## coherently strained Si0.5Ge0.5 on (001) silicon, Ge atom (bonded to 4 Si at 2.38 to 2.40 Å; 3.9 Å from the defect's centre; 0.7 Å into the Si0.5Ge0.5 from the interface) at a Si vacancy (charge 0; 2.0 Å into the Si from the interface) in a stack
PBEsol ΔSCF on HSE06 geometries results
remark: atoms' shifts narrowly missed their lab check; one small model of the interface
core-level Ge 2p binding-energy shift (relative to the mean line inside the Si0.5Ge0.5 without the defect): -0.11 eV
initial-state part of the Ge 2p shift (relative to the mean line inside the Si0.5Ge0.5 without the defect): -0.08 eV
final-state (screening) part of the Ge 2p shift (relative to the mean line inside the Si0.5Ge0.5 without the defect): -0.03 eV